Calculated properties

r2SCAN gives Co3Ge (space group P4/mmm) a magnetization μ_0M (r2SCAN) of 1.29 T.
G0W0@HSE06 predicts that CuMn(CO3)2 (space group C2/m) has a smallest direct QP gap between same-spin bands from one-shot GW on HSE06 of 4.28 eV, a spin splitting of the conduction band edge (HSE06+G0W0) of 2.47 eV, a G₀W₀(HSE06) fundamental gap of 4.16 eV and a valence band edge spin splitting (HSE06+G0W0) of 0.74 eV.
r2SCAN+U predicts that NaMo2O4 (space group C2/c) has a G-modulus of 40 GPa and an E-modulus of 107 GPa.
r2SCAN predicts that SiB2O5 (space group Cmc21) has a bulk elastic modulus of 149 GPa.
r2SCAN gives the (101) surface of VNiSi (space group Pnma) a WF of 4.16 eV.
r2SCAN+rVV10 gives Cs7KTl4Mn4Br8Cl16 (space group C2) an E_form of -1.67 eV per atom.
r2SCAN predicts that Pt2MnAl (space group I4/mmm) has a calculated density of 13.51 g/cm^3, an energy relative to competing phases of 28 meV atom⁻¹, a cohesive energy per atom of 5.45 eV per atom and a Fermi-level density of states of 0.26 per eV per atom.
r2SCAN predicts that ZrNb2N4 (space group Pbcn) (non-spin-polarized) has an E_form of -1.29 eV per atom.
r2SCAN gives the (11-21) surface of Ti3N (space group P6322) a surface energy σ of 2.30 J m⁻².
r2SCAN gives CaRu2Ge2 (space group I4/mmm) a net magnetization of 0.00 μ_B/atom.
DD-RSH-CAM gives B3NO6 (space group C2) a calculated excess of the smallest direct bandgap over the fundamental bandgap at the DD-RSH-CAM level of 0.00 eV.
r2SCAN predicts that ReB2 (space group R-3m) has a calculated density of 12.60 g/cm^3, an energy relative to competing phases of 80 meV atom⁻¹, a cohesive energy per atom of 7.02 eV per atom and a Fermi-level density of states of 0.19 per eV per atom. As measured, ReB2 (P63/mmc) has a density of 12.7 g/cm³.
diffusion Monte Carlo on cohesion (with LDA's fixed nodes) predicts that fluorite-type SrCl2 (space group Fm-3m) has a cohesive energy E_coh from diffusion quantum Monte Carlo of 4.38 eV per atom. Experiment gives SrCl2 (Fm-3m) a cohesive energy of 295.9 kcal/mol, or 4.277 eV per atom.
r2SCAN+rVV10 predicts that ZnMnSn2N4 (space group I-4) has a volume per atom of 13.7 Å^3/atom.
r2SCAN predicts that LaCoC2 (space group Amm2) has a calculated density of 6.77 g/cm^3, an energy relative to competing phases of 22 meV atom⁻¹, a cohesive energy per atom of 6.25 eV per atom and a Fermi-level density of states of 0.30 per eV per atom.
r2SCAN gives ZnMn3S4 (space group Pmn2_1) a maximum local magnetic moment of 4.15 μ_B, a saturation magnetisation μ_0M_s of 0.00 T and a ferromagnetic stabilization energy relative to the lowest competing magnetic order of -131 meV per magnetic atom.
LDA gives MnFeN (space group P31m) a calculated density of 8.02 g/cm^3, an energy relative to competing phases of 60 meV atom⁻¹ and a Fermi-level density of states of 1.16 per eV per atom.
HSE06 predicts that Tl2YAuS3 (space group C2/c) has a calculated VBM–CBM gap of 0.75 eV.
r2SCAN gives Fe4Os (space group I4/mmm) a calculated density of 11.22 g/cm^3, an energy relative to competing phases of 31 meV atom⁻¹, a cohesive energy per atom of 5.32 eV per atom and a Fermi-level density of states of 0.51 per eV per atom.
r2SCAN+rVV10 predicts that Cu3PdSbSe5 (space group P212121) (no spin) has a calculated density of 6.32 g/cm^3, a cohesive energy per atom of 3.57 eV per atom and a Fermi-level density of states of 0.56 per eV per atom.
r2SCAN gives LiAl4BO8 (space group F-43m) a net magnetization of 0.00 μ_B/atom.
r2SCAN+U gives Cu3Mo2O9 (space group P-1) a net magnetization of 0.00 μ_B/atom.
r2SCAN predicts that Pb2Cd4HfO8 (space group I4/mmm) has a calculated VBM–CBM gap of 0.00 eV.
r2SCAN gives Zn4CO (space group P1) a calculated density of 6.05 g/cm^3, an energy relative to competing phases of 86 meV atom⁻¹, a cohesive energy per atom of 3.18 eV per atom and a Fermi-level density of states of 0.11 per eV per atom.
r2SCAN+rVV10 gives Bi2SiTe5 (space group P2/m) a net magnetization of 0.00 μ_B/atom.
r2SCAN gives CdTlAs (space group Pnma) a G-modulus of 19 GPa and an E-modulus of 51 GPa.
r2SCAN+rVV10 predicts that PtCu2P2 (space group P-3m1) has a calculated density of 8.98 g/cm^3, an energy relative to competing phases of 411 meV atom⁻¹, a cohesive energy per atom of 4.36 eV per atom and a Fermi-level density of states of 0.42 per eV per atom.
r2SCAN gives PdHf2O6 (space group C2/c) a net magnetization of 0.00 μ_B/atom.
r2SCAN predicts that YScZrO5 (space group Cmc2_1) has an E_form of -3.79 eV per atom.
r2SCAN+U predicts that Y2Mn2O5 (space group Cmcm) has an E_form of -2.99 eV per atom.
r2SCAN+rVV10 gives AuInMoS4 (space group P2) a volume per atom of 22.1 Å^3/atom.
r2SCAN gives the (01-15) surface of Be3B6C2 (space group R-3c) (remark: perhaps lowered by a distortion) a surface energy σ of 0.35 J m⁻².